Simulation summary

Task: estimate the a mean-field microkinetic model on rev-vdW-DF2 (worse than guessing on published processes) result for thermal ALD of NiSi on Ni/Si-terminated NiSi(111) from NiCp2, then SiH2I2 (doses: 10 Pa for 2 s then 100 Pa for 10 s, with 5 s purges) (remark: this model missed its lab check; the model has no sink for the precursor's carbon, so any that stays limits growth; some by-products' volatility is assumed; no growth of NiSi, with solid SiC favoured; that may be false, as this functional puts deposition too far uphill).
Answer: net Ni gain per ALD cycle at a substrate temperature of 200 °C 0.00 atoms/nm² and net Si gain per ALD cycle at a substrate temperature of 200 °C 0.00 atoms/nm²

Q: What does a mean-field microkinetic model on RPBE//rev-vdW-DF2 (worse than guessing on published processes) give for a Ni(CH2CHCH2)2/purge/SiH3CH3/purge thermal ALD cycle for Ni2Si on δ-Ni2Si(100) (Ni-terminated, axes ordered b < a < c) (doses: 10 Pa for 2 s then 100 Pa for 10 s, with 5 s purges) (remark: this model missed its lab check; growth from the precursor alone may be false; the precursor already loosens a ligand as it lands; the model has no sink for the precursor's carbon, so any that stays limits growth; saturation is unsure, as dense layers rebuild the surface; unlimited, CVD-like growth from an endless supply of gas, off the film's composition, with solid C favoured)?
A: The net Ni gain per ALD cycle at a substrate temperature of 100 °C is 2.8 atoms/nm², the net Si gain per ALD cycle at a substrate temperature of 100 °C is 5.7 atoms/nm², the net Ni gain per ALD cycle at a substrate temperature of 200 °C is 4.5 atoms/nm², the net Si gain per ALD cycle at a substrate temperature of 200 °C is 8.9 atoms/nm², the net Ni gain per ALD cycle at a substrate temperature of 300 °C is 61000 atoms/nm² and the net Si gain per ALD cycle at a substrate temperature of 300 °C is 63000 atoms/nm².

Q: What does a mean-field microkinetic model on rev-vdW-DF2 (worse than guessing on published processes) give for thermal ALD of NiSi2 on Si-terminated NiSi2(111) from Ni(iPr-dad)2, then SiH4, then H2 (doses: 10 Pa for 2 s then 100 Pa for 10 s then 100 Pa for 10 s, with 5 s purges, iPr-dad: 1,4-diisopropyl-1,4-diazabutadiene) (remark: this model missed its lab check; growth from the precursor alone may be false; the model has no sink for the precursor's carbon, so any that stays limits growth; unlimited, CVD-like growth from an endless supply of gas, with solid C favoured)?
A: The net Ni gain per ALD cycle at a substrate temperature of 400 °C is 0.61 atoms/nm² and the net Si gain per ALD cycle at a substrate temperature of 400 °C is 1.2 atoms/nm².